RPBE + a wind-force scattering model predicts that the migration of a substitutional Mg impurity atom into a neighboring V_Ir in iridium [Fm-3m, no. 225] (2.72 Å jump with fractional vector 0, 0.5, 0.5) (remark: the same calculation in r2SCAN missed its lab check; its sign is often wrong in transition metals) has an electron-wind coefficient K, the wind's effective charge times the resistivity (negative if pushed along the electron flow) (current along the jump) of 29 μΩ cm.